Simulation summary

m-zirconia, complex formed by Ge at the Zr position and Y at the Zr position (GeZr–YZr), charge 0, spin 1/2, about C1 symmetry, nucleus: Zr with 7 O at 2.07 to 2.21 Å, 2.18 Å from the atom with the most spin | r2SCAN on HSE06 geometries (remark: a lower, rearranged state exists; the isotropic part is numerically unsure by about 3 MHz; the isotropic part lacks core polarization; in a test radical the isotropic part was over 25% off the all-electron value) | ⁹¹Zr Fermi contact term A<sub>iso</sub> 5.88 MHz